DFT results

Task: estimate the rev-vdW-DF2 result for the reaction Ru(cymene)(chd)* + O* → Ru(cyclo[C(CH(CH3)2)CHCHC(CH2)CHCH])(chd)* + OH* on Ru(0001) precovered with 5.0 O per nm² (1.59 nm² cell, chd: 1,3-cyclohexadiene, cymene: p-cymene) (remark: this method missed its lab check on clean surfaces' barriers; the clean surface's cell may differ in width).
Answer: transition-state destabilization relative to the clean surface, both energies referenced to the gas (positive = less stable) 0.85 eV